trigonal In2GaAlP4 [P3m1] by HSE06 -> ΔE_f -0.44 eV atom⁻¹
monoclinic La6Ge2Se3S [C2] by HSE06 -> volume 28.7 A^3/atom
monoclinic Ba4CuAuO4Cl2 [C2/m] by PBEsol+D3(BJ) (remark: doubtful) -> directionally averaged hole effective mass (harmonic mean) 8.401 m_0
CaMgBiCl [R-3m] by HSE06+D3 -> calculated density 4.606 g/cm3, mean distance to the closest neighbouring atom 2.880 Å, unit-cell parameter a 4.681 Å, c-axis lattice parameter 35.19 Å, average nearest-neighbor distance at the 7-coordinate Bi site 3.081 Å
tetragonal Cu2MgGeSe4 [I-42m] by PET-MAD-S 1.6 (machine-learned potential) -> min. optical phonon freq. at Γ (imag. as negative) 57.72 cm⁻¹, directionally averaged lattice thermal conductivity κ_L at 300 K 4.203 W/mK, lattice thermal conductivity perpendicular to the c axis at 300 K 4.392 W/mK, lattice thermal conductivity κ_L along c at 300 K 3.824 W/mK, average κ_L at 300 K (isotopically pure) 4.252 W/mK
tetragonal Pb2SSe [P-4m2] by r²SCAN (remark: doubtful) -> CBM effective mass 0.49 m_0
tetragonal Nb2VRh [P4/mmm], (001)-plane biaxial strain: +4.5% by PET-OMAD-S (machine-learned potential) -> min. optical phonon freq. at Γ (imag. as negative) 101.7 cm⁻¹
CrNi5 [Cmmm] by MACE-MPA-0 (machine-learned potential) -> Voigt–Reuss–Hill shear modulus 106.0 GPa, E_VRH 271.7 GPa, polycrystalline Poisson's ratio ν (Hill average) 0.282, longitudinal wave velocity of the polycrystalline aggregate 6.354 km s⁻¹, transverse elastic wave velocity in the polycrystal 3.501 km s⁻¹, Debye temperature from elastic constants 521.4 K
monoclinic Pb5STe4 [C2/m] by r²SCAN (remark: doubtful) -> directionally averaged hole effective mass (harmonic mean) 0.148 m_0
monoclinic MoP2 [C2/m], (001)-plane biaxial strain: +3% by r2SCAN+D3(BJ) -> volume 15.0 A^3/atom
CsF3 [R-3m] by DD-r2SCANH -> calculated smallest valence-to-conduction band gap at the same k-point 6.526 eV
GaAl3P3As [Pm] by PET-OMAD-S (machine-learned potential) -> volume 21.0 A^3/atom